Simulation summary

ZnIn2Se4 in P-42m
functional: r2SCAN+rVV10
E_hull: 0.0 meV atom⁻¹
cohesive energy of the solid: 3.28 eV per atom
ρ: 5.40 g cm⁻³
observed: ZnIn2Se4 (defect chalcopyrite, I-4): density = 5.44 g/cm³

K₂AgAuCl₆ in C2/m, No. 12
functional: r2SCAN+rVV10
E_hull: 7 meV atom⁻¹
cohesive energy of the solid: 2.95 eV per atom
ρ: 3.71 g cm⁻³
energy of formation including the spin-orbit interaction: -1.287 eV per atom

Rb₄RhSbCl₁₂ in P4/mmm, No. 123
functional: r2SCAN+rVV10
average QTAIM charge of Rb: 0.87 e
average QTAIM charge of Rh: 1.02 e
average QTAIM charge of Sb: 2.32 e
average QTAIM charge of Cl: -0.57 e

Fr2KCeF6 in Fm-3m
functional: r2SCAN+U
average QTAIM charge of Fr: 0.93 e
average QTAIM charge of K: 0.89 e
average QTAIM charge of Ce: 2.27 e
average QTAIM charge of F: -0.84 e

ZrZnSi in P6̄m2, No. 187
functional: DFT-r2SCAN
Zn–Si nearest-neighbor distance: 2.29 Å
Zr–Zn nearest-neighbor distance: 2.93 Å

La₂AlP₃ in C2/c, No. 15
functional: DFT-r2SCAN
calculated bandgap: 0.87 eV

TlAcTiS₄ in P2₁/m, No. 11
functional: r2SCAN+rVV10
calculated minimum direct band gap: 2.53 eV
calculated band gap including spin-orbit coupling: 2.47 eV

Cu3NpCl8 in P-1
functional: r2SCAN+rVV10
formation energy per atom: -1.30 eV per atom

ZrCoGe in P4/nmm
functional: DFT-r2SCAN
mean local plus induced spin moment per Co atom: 0.88 μ_B

Ba₂Ir₂Ga₂B in C2/m, No. 12
functional: DFT-r2SCAN
formation energy per atom: -0.61 eV per atom

MnFeZn₄ in P4/mmm, No. 123
functional: DFT-r2SCAN
total magnetic moment per atom: 1.07 μB/atom

BaPtSi₄ in C2/m, No. 12
functional: DFT-r2SCAN
formation energy per atom: -0.44 eV per atom